Calculated properties

compound, system, functional, remark, "N 1s binding energy shift relative to N bonded to 3 Si in gas-phase SiH3(NSi2H6), with the work function of the adsorbate-free surface added [eV]"
Ir(111) with a quarter monolayer of O adsorbed at fcc hollows in a (2×2) pattern, "N atom (in H4NSi3; bonded to 3 Si, and to Ir of the surface) of reacted trisilylamine (split into H4NSi3 (on Ir and O) and 5 × H (on Ir)), surface coverage 0.98 nm⁻²", PBEsol ΔSCF on r2SCAN+rVV10 geometries, not checked against measurements; other products may be lower, -0.67